We ran TASK on r²SCAN geometries on AlAs (F-43m) with O on 1.56% of the As sites (3.4×10²⁰ cm⁻³) (periodic array of neutral dopants, at the undoped r2SCAN lattice, site symmetry 3m, no spin-orbit coupling) (remark: not checked against measurements) and found that its share of the conduction band edge on O is 0.7 % and its spin splitting of the conduction band edge (minority minus majority) is 0.046 eV.